First-principles data

With r2SCAN+rVV10//rev-vdW-DF2, we obtain for RuO[MeC(NMe)2] on the Ru(10-15) surface (Me-amd: N,N'-dimethylacetamidinate) (remark: the same calculation in rev-vdW-DF2 missed its lab check) a reaction energy of formation from solid ruthenium and the gases CH4, NH3, H2O and H2 of 2.27 eV.